First-principles data

Within HSE06+D3(BJ), monoclinic Al4TeSeS2 (Cm) is found to have a theoretical band gap E$_g$ of 1.9 eV.
Within r2SCAN+rVV10, a (11$\bar{2}$0)-oriented Co$_2$PdNi$_4$ surface (R$\bar{3}$m) (6.3 Å film) is found to have a work function of 4.5 eV.
A neutral missing As atom in ZnMnAsO (P4/nmm) (32-atom cell) was studied in r2SCAN, where its mean outward NN displacement Δr around the defect equals 0.425 Å and its maximum displacement of a host atom from its unrelaxed position equals 0.464 Å.
Within r2SCAN+rVV10, a substitutional Bi impurity at the Mn site in G-phase MnAl$_{12}$ (1 in 4) is found to have a DOS within ~0.4 eV of E$_F$ of 0.360 states/eV per atom.
A substitutional As impurity at the O site (5-fold site) in Cs$_3$ReO$_4$ (Imm2) (6.25% As) was studied in PBEsol, where its net μ$_{spin}$ per cell equals 1 μ_B.
HfAuAg (P4/nmm) was studied in r2SCAN, where its a-axis length equals 3.452 Å, its unit cell dimension c equals 9.403 Å, its mass per unit volume equals 14.32 g/cm^3, its mean nearest-neighbour (NN) spacing equals 2.842 Å and its minimum interatomic distance equals 2.822 Å.
PdNb$_2$Se$_2$S$_4$ (C2/m) was studied in HSE06+D3(BJ) (remark: doubtful: it includes the strain energy of another functional's geometry), where its ΔE$_{mix}$ vs. C2/m PdNb$_2$S$_6$ and C2/m PdNb$_2$Se$_6$ equals -8.628 meV atom⁻¹.
Within r2SCAN+rVV10, MnPtSe$_2$S$_2$ (P2/m) (remark: not the ground state) is found to have a mean bond length at the Se site for 3-fold coordination of 2.498 Å and a mean bond length at the S site for 3-fold coordination of 2.377 Å.